{"formula": "HfTeSe", "sg": "C2/m", "case": "at 4 gigapascals", "xc": "r2SCAN+D3(BJ)", "longest Te bond length in the first coordination shell [Å]": 2.852, "dilatation ΔV/V [%]": -9.876}